First-principles data

1. reaction Ru(cymene)(chd)* + O* → Ru(cymene)* + cyclo[CH(O)CH2CH2CHCHCH]* on Ru(10-15) precovered with 5.9 O per nm², 1.69 nm² cell, chd: 1,3-cyclohexadiene, cymene: p-cymene: harmonic transition-state theory on RPBE//rev-vdW-DF2 (remark: the layer rearranges into a higher form than its reference, and a lower one may exist; an adsorbate's ring lies on the surface, and has nearly left its metal; an adsorbed state may be short-lived; it may split as it lands; the barrier may be far too high, as the path may not begin at the reactant's lowest pose; the search may have missed a lower arrangement of the layer; a lower path, on which other bonds change too, may exist; an earlier saddle may be higher; may be too fast, as any rise to the separated fragments isn't counted) log10 of the forward rate constant in site⁻¹ s⁻¹ at 200 °C and unit coverages 5.9, log10 of the forward rate constant in site⁻¹ s⁻¹ at 300 °C and unit coverages 7.5, log10 of the forward rate constant in site⁻¹ s⁻¹ at 400 °C and unit coverages 8.6
2. reaction Ir(hfac)(CO)2* → Ir(CF3C(O)CC(CF3)O)(CO)2* + H* on Ir(211) precovered with 1.1 hfac per nm², 1.82 nm² cell, hfac: hexafluoroacetylacetonate: harmonic transition-state theory on optB88-vdW//rev-vdW-DF2 (remark: the same calculation in rev-vdW-DF2 missed its lab check on clean surfaces' barriers; may be too fast, as any rise to the separated fragments isn't counted) decadic logarithm of the forward rate coefficient in s⁻¹ at 200 °C -2.6, decadic logarithm of the forward rate coefficient in s⁻¹ at 300 °C 0.1, decadic logarithm of the forward rate coefficient in s⁻¹ at 400 °C 2.0, log10 of the reactive sticking probability at 300 °C, assuming no blocking by the layer 0.0
3. reaction Rh(acac)(cod)* → Rh(cod)* + acac* on Rh(111) precovered with 5.7 CO per nm², 1.57 nm² cell, acac: acetylacetonate, cod: 1,5-cyclooctadiene: harmonic transition-state theory on rev-vdW-DF2 (remark: this method missed its lab check on clean surfaces' barriers; DFT didn't follow the whole path; may be too fast, as any rise to the separated fragments isn't counted) decadic logarithm of the forward rate coefficient in s⁻¹ at 200 °C 10.3, decadic logarithm of the forward rate coefficient in s⁻¹ at 300 °C 11.1, decadic logarithm of the forward rate coefficient in s⁻¹ at 400 °C 11.7, log10 of the reactive sticking probability at 300 °C, assuming no blocking by the layer 0.0
4. reaction Mo(CH2CHCH2)Cp(CO)2* → Mo(CH2CHCH2)Cp(CO)* + CO* on Mo(321): harmonic transition-state theory on RPBE//rev-vdW-DF2 (remark: an adsorbate's ring lies on the surface, and has nearly left its metal) decadic logarithm of the forward rate coefficient in s⁻¹ at 200 °C 9.6, decadic logarithm of the forward rate coefficient in s⁻¹ at 300 °C 10.3, decadic logarithm of the forward rate coefficient in s⁻¹ at 400 °C 10.8, common logarithm of the rate constant of the back reaction in s⁻¹ per site, at 300 °C and unit coverages -0.4